In(NH$_2$)$_2$(NH$_3$)-NHIn(NH$_2$)$_2$(NH$_3$)(aq), unreacted, with the bond to be attacked shown as a dash by B3LYP-D4/C-PCM → In-N bond distance (bond to the leaving group) 2.239 angstrom
second activated complex formed when an aqueous HF$_2$⁻ ion cleaves the indium–nitrogen bond of the InN model compound InCl$_2$(H$_2$O)-NHIn(OH)$_2$(H$_2$O), 3 further explicit waters, etchant at 1 mol/L, a path on which the metal first binds the new group; at this point: In-N breaks and H transfer by B3LYP-D4/C-PCM → In-N bond distance (bond to the leaving group) 2.904 angstrom, magnitude of the unstable-mode frequency 160 cm⁻¹